DFT results

Q: What does PET-OMat-S (machine-learned potential) give for In4PBiSb2 (space group Pmm2, orthorhombic)?
A: The lowest Γ-point phonon frequency excluding acoustic modes (imaginary reported as negative) is 26.25 cm^-1.

Q: What does PBE give for TaNiSi (space group F-43m, cubic)?
A: The lowest Γ-point phonon frequency excluding acoustic modes (imaginary reported as negative) is 229.1 cm^-1.

Task: estimate the LDA result for GaAlN2 (space group P3m1, trigonal) (-2.4% biaxial strain in the (0001) plane).
Answer: lowest Γ-point phonon frequency excluding acoustic modes (imaginary reported as negative) 180.3 cm^-1

Q: What does SevenNet-0 (machine-learned potential) give for InScS3 (space group P63/mmc, hexagonal)?
A: The lowest Γ-point phonon frequency excluding acoustic modes (imaginary reported as negative) is 39.52 cm^-1.

Task: estimate the optB88-vdW result for CdI2-type MgI2 (space group P-3m1) (+1.6% biaxial strain in the (0001) plane, other dimensions held).
Answer: lowest Γ-point phonon frequency excluding acoustic modes (imaginary reported as negative) 65.77 cm^-1

Q: What does PET-MAD-S 1.6 (machine-learned potential) give for CSi3 (space group P3m1, trigonal)?
A: The lowest Γ-point phonon frequency excluding acoustic modes (imaginary reported as negative) is 106.7 cm^-1.

Q: What does PBEsol give for defect chalcopyrite ZnIn2Te4 (at 6 GPa)?
A: The lowest Γ-point phonon frequency excluding acoustic modes (imaginary reported as negative) is 40.86 cm^-1.

Q: What does PBEsol give for MgSnO3 (space group Pm-3m, cubic)?
A: The lowest Γ-point phonon frequency excluding acoustic modes (imaginary reported as negative) is -250.0 cm^-1, the average high-frequency dielectric constant is 4.232, the n_avg (long-wavelength limit, mean over directions) is 2.057 and the extraordinary minus ordinary refractive index is 0.000.

Q: What does SevenNet-l3i5 (machine-learned potential) give for CaCdGeP2 (space group P63mc, hexagonal) (-2% uniaxial strain along [11-20])?
A: The lowest Γ-point phonon frequency excluding acoustic modes (imaginary reported as negative) is 21.58 cm^-1.

Task: estimate the CHGNet 0.3.0 (machine-learned potential) result for ZrN (space group P63/mmc, hexagonal) (-0.5% biaxial strain in the (0001) plane).
Answer: lowest Γ-point phonon frequency excluding acoustic modes (imaginary reported as negative) 105.0 cm^-1

Task: estimate the MACE-MPA-0+D3(BJ) (machine-learned potential) result for LaLuO3 (space group C2/m, monoclinic).
Answer: lowest Γ-point phonon frequency excluding acoustic modes (imaginary reported as negative) -95.50 cm^-1

Q: What does PBE give for Pb2ZrTiO6 (space group P4/mmm, tetragonal) (started as P4/mmm)?
A: The lowest Γ-point phonon frequency excluding acoustic modes (imaginary reported as negative) is -280.0 cm^-1.

Q: What does PBEsol give for HfVN2 (space group P-6m2, hexagonal)?
A: The lowest Γ-point phonon frequency excluding acoustic modes (imaginary reported as negative) is 156.2 cm^-1.

Q: What does PBEsol give for MgAlPO5 (space group P21/c, monoclinic) (+2.25% shear strain between [010] and [001])?
A: The lowest Γ-point phonon frequency excluding acoustic modes (imaginary reported as negative) is 81.35 cm^-1.

Task: estimate the PBEsol result for calcite-type GaBO3 (space group R-3c, rhombohedral).
Answer: lowest Γ-point phonon frequency excluding acoustic modes (imaginary reported as negative) 214.7 cm^-1, average high-frequency dielectric constant 3.715, n_avg (long-wavelength limit, mean over directions) 1.927 and extraordinary minus ordinary refractive index -0.110

Q: What does PBEsol give for GeSi2 (space group P-3m1) (-2% biaxial strain in the (0001) plane)?
A: The lowest Γ-point phonon frequency excluding acoustic modes (imaginary reported as negative) is 71.43 cm^-1.

Q: What does PBEsol give for Zr2Fe (space group I4/mcm, tetragonal)?
A: The lowest Γ-point phonon frequency excluding acoustic modes (imaginary reported as negative) is 71.50 cm^-1.

Q: What does PBEsol give for Sn2CdZnO4 (space group P4/mmm, tetragonal)?
A: The lowest Γ-point phonon frequency excluding acoustic modes (imaginary reported as negative) is -289.9 cm^-1.

Task: estimate the r2SCAN result for ScInN2 (space group P3m1, trigonal) (-3% biaxial strain in the (0001) plane).
Answer: lowest Γ-point phonon frequency excluding acoustic modes (imaginary reported as negative) 111.0 cm^-1 and average high-frequency dielectric constant 6.163

Q: What does MACE-MPA-0 (machine-learned potential) give for InGa4N5 (space group I-4, tetragonal)?
A: The lowest Γ-point phonon frequency excluding acoustic modes (imaginary reported as negative) is 143.7 cm^-1.

Task: estimate the PBE result for MgGeN2 (space group P3m1, trigonal).
Answer: lowest Γ-point phonon frequency excluding acoustic modes (imaginary reported as negative) 158.0 cm^-1

Q: What does PET-OMat-S (machine-learned potential) give for TaNb4C5 (space group Amm2, orthorhombic)?
A: The lowest Γ-point phonon frequency excluding acoustic modes (imaginary reported as negative) is 46.99 cm^-1.

Q: What does Tersoff (force field) give for SiGe (space group Pmma, orthorhombic) (at 6 GPa)?
A: The lowest Γ-point phonon frequency excluding acoustic modes (imaginary reported as negative) is 180.3 cm^-1.

Task: estimate the PET-OMat-S (machine-learned potential) result for Cu2GaBiSe4 (space group I-4, tetragonal).
Answer: lowest Γ-point phonon frequency excluding acoustic modes (imaginary reported as negative) 43.64 cm^-1